Crystal & Symmetry & Case & expt. & Functional & Remark & Result \\
\hline
ordered Hg₀.₅Zn₀.₅S₀.₅Se₀.₅ & P3m1 & biaxially strained by -3.6% in the (101̄0) plane & - & DFT-PBEsol & - & c-axis length 19.49 Å; density 6.762 g/cc; mean NN distance 2.427 Å; d_min(Se–first shell) 2.411 Å; longest Se–neighbour distance in the first coordination sphere 2.595 Å; perpendicular strain ε_⊥ along the (101̄0) normal 4.120 % \\
ordered MoTe₁.₇₅S₀.₂₅ & Cm & biaxially strained by +3% in the (001) plane & - & rev-vdW-DF2 & - & longest S–neighbour distance in the first coordination sphere 2.469 Å; perpendicular strain ε_⊥ along the (001) normal -1.189 % \\
ordered In₀.₅Ga₀.₅S₀.₅Se₀.₅ & R3m & +1.5% uniaxial deformation along [112̄0] & - & PBE+D3(BJ) & without LO-TO splitting & highest-frequency Γ mode without LO–TO splitting 289 cm^-1 \\
rock-salt GeTe & - & - & a = 6.01 Å (β, rock-salt, high-temperature phase, stable above 630-700 K), density 6.19 g/cm³ (β, cubic) & DFT-PBEsol & - & lattice parameter a 5.906 Å; density 6.455 g/cc; mean NN distance 2.953 Å; minimum Ge–neighbor distance d_min 2.953 Å \\
ordered Sb₂Se₀.₇₅Te₀.₂₅ & P3m1 & cell parameters taken from Bi₈Se₃Te & - & PBE+D3(BJ) & doubtful & D(E) averaged from about 0.4 eV below to about 0.4 eV above E_F 0.468 states/eV per atom \\
collinsite (MgCa₂H₄P₂O₁₀) & - & biaxially strained by -1% in the (001) plane & - & PBE0@PBE & - & theoretical energy band gap 8.38 eV \\
TiTaAl2 & Pmmm & at 6 GPa & - & SevenNet-0 (machine-learned potential) & without LO-TO splitting & highest-frequency Γ mode without LO–TO splitting 321 cm^-1 \\
CuPt-ordered Ga₀.₅Al₀.₅As & - & -1.5% uniaxial deformation along [11̄00] & - & DFT-PBE & without LO-TO splitting & highest-frequency Γ mode without LO–TO splitting 352 cm^-1 \\
SnSi4C5 & P3m1 & -1% uniaxial strain along [0001] & - & MACE-MPA-0 (machine-learned potential) & - & volume 11.6 Å³ per atom \\
Pb2ZrHfO6 & P4mm & - & - & HSE06@PBE & - & theoretical energy band gap 3.22 eV \\
ordered PbS₀.₅Se₀.₅ & R3̄m & - & - & DFT-PBE & - & volume 28.4 Å³ per atom \\
WTaS2Se2 & P-6m2 & +2.25% shear strain between [11-20] and [0001] & - & optB88-vdW & - & D(E) averaged from about 0.2 eV below to about 0.2 eV above E_F 0.437 states/eV per atom; total energy per atom referenced to zero strain 0.328 meV atom⁻¹; shear stress component 0.231 GPa \\